Simulation summary

Formula	Symmetry	Case	Method	Result
SrAuZnSi2	F222	-	r2SCAN	cell parameter a 6.099 Å; unit-cell parameter b 6.100 Å; c lattice constant 10.36 Å; D$_{calc}$ 7.002 g/cm3; avg. NN distance r$_{NN}$ 2.636 Å; mean separation ⟨d⟩ between gold and its 4 closest neighbors 2.569 Å
MgSnBr6	R-3	-1.5% biaxial strain in the (0001) plane	r2SCAN	cell volume per atom 28.3 Å³ per atom